N on O's site next to a vacancy of In in bixbyite In2O3 (Ia-3) (charge 0, spin 1, on the In site with 6 O at a mean 2.19 Å, about C1 symmetry, nucleus: In with 6 O at 2.12 to 2.22 Å, 4.91 Å from the atom with the most spin) was studied in PBEsol on HSE06 geometries (remark: the isotropic part lacks core polarization), where its A_iso(¹¹⁵In) equals 17.1 MHz and its ¹¹⁵In dipolar hyperfine coupling T (A∥ = A_iso + 2T) equals 0.75 MHz.